Computed values

- F6GaNb (space group P312, no. 149): r²SCAN nearest neighbours (Nb–F) 1.91 Å, nearest neighbours (Ga–F) 2.60 Å
- CeCs3Se8Y3 (space group R-3m, no. 166): r2SCAN+rVV10 nearest neighbours (Ce–Se) 2.87 Å, nearest neighbours (Y–Se) 2.87 Å, nearest neighbours (Cs–Se) 3.59 Å
- FO7U3 (space group Amm2, no. 38): r2SCAN+U nearest neighbours (U–O) 2.07 Å, nearest neighbours (U–F) 2.32 Å
- FeCo6 (space group R-3): r²SCAN nearest neighbours (Co–Co) 2.42 Å, nearest neighbours (Fe–Co) 2.43 Å
- KBi(NO3)Cl3 (space group P21/c): r²SCAN nearest neighbours (N–O) 1.25 Å, nearest neighbours (Bi–Cl) 2.57 Å, nearest neighbours (K–O) 2.82 Å
- BiNiZr (space group Pmma, no. 51): r2SCAN+rVV10 nearest neighbours (Ni–Ni) 2.44 Å, nearest neighbours (Zr–Ni) 2.67 Å, nearest neighbours (Ni–Bi) 2.72 Å
- H5K2RbZn (space group I4/mcm, no. 140): r²SCAN nearest neighbours (Zn–H) 1.65 Å, nearest neighbours (K–H) 2.77 Å, nearest neighbours (Rb–H) 2.84 Å
- Al5MoRu6 (space group Immm, no. 71): r²SCAN nearest neighbours (Ru–Al) 2.59 Å, nearest neighbours (Mo–Ru) 2.60 Å
- FeNb2O9Sr3 (space group P-1, no. 2): r2SCAN+U nearest neighbours (Nb–O) 1.91 Å, nearest neighbours (Fe–O) 2.01 Å, nearest neighbours (Sr–O) 2.66 Å
- Pm3S8Tl4Y (space group R-3m, no. 166): r2SCAN+rVV10 nearest neighbours (Y–S) 2.77 Å, nearest neighbours (Pm–S) 2.81 Å, nearest neighbours (Tl–S) 3.21 Å
- SrAuZn (space group P-6m2): r²SCAN nearest neighbours (Au–Zn) 2.61 Å, nearest neighbours (Sr–Au) 3.37 Å
- AsHLiY (space group P4/nmm, no. 129): r²SCAN nearest neighbours (Y–H) 2.31 Å, nearest neighbours (Li–As) 2.57 Å
- Li4GaIrO6 (space group C2): r²SCAN nearest neighbours (Ir–O) 1.94 Å, nearest neighbours (Ga–O) 1.98 Å, nearest neighbours (Li–O) 2.03 Å
- Cu4Ni2Sc (space group I4/mmm, no. 139): r²SCAN nearest neighbours (Ni–Ni) 2.36 Å, nearest neighbours (Cu–Cu) 2.39 Å, nearest neighbours (Sc–Cu) 2.62 Å
- C18H18O2 (space group P-1, no. 2): r2SCAN+rVV10 nearest neighbours (C–H) 1.08 Å, nearest neighbours (C–O) 1.22 Å, nearest neighbours (C–C) 1.39 Å
- InSr4Zn2 (space group R-3m, no. 166): r²SCAN nearest neighbours (Sr–Zn) 3.37 Å, nearest neighbours (Sr–In) 3.43 Å